Si2CGe [Pmc21, no. 26], V_Si^× (site 4 of 4), 32-atom cell, from the pure elements by MACE-MPA-0 (machine-learned potential) (remark: doubtful: it relaxed to a cell whose proportions differ from the given one's by over 8%) => defect formation enthalpy ΔH_f 1.1 eV
ZrPd2Sb [P63/mmc, no. 194] by HISS => DOS near E_F (about ±0.4 eV) 0.409 states/eV per atom
D019 WIr3 [P63/mmc, no. 194], Cr_W, 1 in 6 by PBEsol => lattice constant a 5.474 Å, lattice parameter c 4.366 Å, average nearest-neighbor distance at the 12-coordinate dopant site 2.705 Å, relative change in mean atomic volume -0.916 %
Sr2TaN3 (001) surface [C2/c, no. 15], 18.7 Å film by r²SCAN => IP 4.1 eV
KGeH3 [P21/m, no. 11], In_Ge, 1 in 6 by HSE06 => substitution energy 1.2 eV
Mg5ZnGa4 (110) surface [P4/mmm, no. 123], 4.7 Å film by r2SCAN+SOC => WF 4.0 eV
ZrMnGe2 (100) surface [P4/nmm, no. 129], 11.2 Å film by r2SCAN+rVV10 (remark: doubtful) => spin polarisation near the Fermi level -2.12 %
GaAl5P6 [R3, no. 146], V_P^× (site 2 of 4), 48-atom cell by mBJ => computed largest gap near E_F 1.911 eV, computed occupied-unoccupied gap 0.000 eV
rhombohedral perovskite LaAlO3, Sn_Al, 1 in 8 by LDA (remark: doubtful: it includes the strain energy of another functional's geometry) => substitution energy 7.5 eV
Nb3Ir [Pm-3n], Bi substituting for Ir, 1 in 8 by r2SCAN+SOC => DOS near E_F (about ±0.4 eV) 0.759 states/eV per atom
RhCo [P3m1, no. 156], Ag_Rh (site 5 of 7), 14.3% Ag by r²SCAN => lattice constant a 2.641 Å, lattice parameter c 29.48 Å, average nearest-neighbor distance at the 12-coordinate dopant site 2.737 Å, relative change in mean atomic volume 1.851 %
Ga3AlNP3 [Pmm2], In substituting for Al, 1 in 4 by r²SCAN => lattice constant a 3.720 Å, unit-cell edge length b 3.725 Å, lattice parameter c 10.42 Å, average nearest-neighbor distance at the 4-coordinate dopant site 2.474 Å, relative change in mean atomic volume 1.466 %
MgHf2In [P4/mmm, no. 123] by PBEsol => computed band-gap energy 0.0 eV
Mn3Au4 [I4/mmm, no. 139] by mBEEF (remark: not the ground state) => DOS near E_F (about ±0.4 eV) 0.486 states/eV per atom, spin polarisation near the Fermi level -43.66 %, maximum local spin moment 4.102 μB
HfPt3Se8 [C2/m, no. 12], free-standing 2D crystal, 1 layer by r2SCAN+D3(BJ) => cleaving energy 0.4 J/m²
PtSbAs [P21/c] by SevenNet-l3i5 (machine-learned potential) (remark: without LO-TO splitting) => top zone-centre optical mode 216 cm⁻¹
Y6RhZn5 [Cmmm, no. 65] by HISS => DOS near E_F (about ±0.4 eV) 0.485 states/eV per atom
SrCaGe (10-10) surface [P-62m, no. 189], 13.9 Å film by HSE06 => computed band-gap energy 0.0 eV
CsRb3Pd2H4 [Amm2] by LDA => effective mass of electrons 0.30 m0
NbSeSI2 [P-1] by LDA => effective mass of electrons 1.14 m0
SnPt2STe3Se2 [Cm, no. 8] by HSE06+D3(BJ) (remark: doubtful: it includes the strain energy of another functional's geometry) => mixing enthalpy with respect to Cm SnPt2SSe5 and Cm SnPt2STe5 31.60 meV/atom
BaHo2PdO5 (101) surface [P4/mbm, no. 127], 4.3 Å film by PBEsol => surface energy γ 1.2 J/m²
ScV4Ru5 [P4/mmm, no. 123] by PBEsol => mean atomic volume 14 Å³/atom
NbWSnS6 [Cm, no. 8], free-standing 2D crystal, 2 layers by HSE06+D3(BJ) => DOS near E_F (about ±0.2 eV) 0.278 states/eV per atom